DFT results

[HSE] MoAl3Cu2 (Imm2) (remark: doubtful: the cell and its end members may not have kept one structure): alloy formation enthalpy from the R32 parent compounds MoAl5 and MoCu5 = -198.1 meV atom⁻¹